compound  symmetry  case  functional  result
Be2YNbSi2  No. 164  (0001) plane strained biaxially by -1%  r2SCAN meta-GGA  electronic density of states near the Fermi level (within about 0.2 eV) 0.193 states/eV per atom
BeCd3O4  No. 121  -  GGA-PBEsol  calculated energy gap 0.33 eV
ZnSiN2  R3m  -3% biaxial strain in the (0001) plane  DFT-LDA  calculated energy gap 0.87 eV
Ni2CuSn  F-43m  -  WC  electronic density of states near the Fermi level (within about 0.2 eV) 0.550 states/eV per atom; mean Fermi velocity ⟨vF⟩ 6.182 10⁵ m/s